DFT results

1. Ge(OEt)4 adsorbed on bare Cu(111), coverage 0.67 per nm², intact: rev-vdW-DF2 (remark: at best metastable, as a reacted form is lower in r2SCAN+rVV10) shortest bond from adsorbate O to surface Cu 2.29 Å